DFT results

Crystal & Space group & Functional & ΔE$_{f}$ [eV/atom] \\
\hline
CsKSiF$_{2}$Br$_{2}$Cl$_{2}$ & F222, #22 & HSE06 & -2.06 \\
Na$_{3}$Cu$_{3}$P$_{2}$Se$_{7}$S & P1, #1 & r²SCAN & -0.55 \\
Nb$_{4}$Co$_{3}$RuAl$_{2}$ & C2, #5 & r²SCAN & -0.20 \\
Fe$_{2}$PtPdNi$_{2}$ & P4/mmm, #123 & PET-OMat-S (machine-learned potential) & -0.07 \\